First-principles data

the vapor-phase abstraction reaction of RhH(PF3)4 with hydrogen atoms producing Rh(PF3)4 and H2 was studied in ωB97X-D3(BJ), where its Hirshfeld charge on the Rh in the first product equals -0.02 e, its H-H distance (new bond in the second product) equals 0.76 Å and its H-H Mayer bond order (new bond in the second product) equals 1.00.